Simulation summary

t-phase ZrO2 (space group P42/nmc), epitaxially strained to the (101) plane of the polar phase at +2% biaxial strain, in its own lowest-energy orientation by r2SCAN meta-GGA (remark: the same calculation in r2SCAN+rVV10 missed its lab check) → εr^S (static, mean) 50.0, out-of-plane static permittivity at fixed strain, fourfold axis about 45° from the film normal 40.7, ε_min^S (static, smallest principal value) 17.4, intermediate principal component of the static permittivity tensor (clamped) 63.6, largest principal static εr at constant strain 68.9
gaseous Pd(PF3)2, name: bis(trifluorophosphine)palladium by binary-encounter-Bethe (BEB) theory on Hartree-Fock orbitals with an ωB97M-V threshold (remark: not checked against measurements; Hartree-Fock's electronic state may differ from DFT's) → total electron-impact ionization cross section at 10 eV 0.0831 Å², total electron-impact ionization cross section at 12 eV 0.436 Å², total electron-impact ionization cross section at 15 eV 1.43 Å², total electron-impact ionization cross section at 20 eV 3.21 Å², total electron-impact ionization cross section at 30 eV 7.58 Å², total electron-impact ionization cross section at 50 eV 12.4 Å²